crystal & case & theory & remark & core-level Si 2p3/2 binding energy (from the vacuum level of the adsorbate-free surface, calibrated to one measured line) [eV] & core-level Si 2p3/2 binding-energy shift (relative to the substrate's own line) [eV] \\
\hline
beta-Si₃N₄ (0001) (clean surface) & surface Si atom (bonded to 3 N, and to C of the adsorbate; 0.2 Å below the adsorbate-free surface's top heavy atom) beside intact adsorbed hexafluorobutadiene, coverage 0.67 per nm² & PBEsol ΔSCF on r2SCAN+rVV10 geometries & its lab check passed, but had no case like this; the surface is metastable, as it has a lower form; at best metastable, as a reacted form is lower & 106.22 & -0.51 \\
Si(100)-(2×1), with one H on each dimer atom & surface Si atom (bonded to 3 Si, and to Cu of the adsorbate; 0.1 Å below the adsorbate-free surface's top heavy atom) beside the adsorbed product of the step Si-H* + Cu(dmap)2 → Si-Cu(dmap)* + Hdmap (dmap = 1-dimethylamino-2-propoxo), coverage 0.85 per nm² & PBEsol ΔSCF on r2SCAN+rVV10 geometries & its lab check passed, but had no case like this; the product may have lower forms & 103.81 & -0.19 \\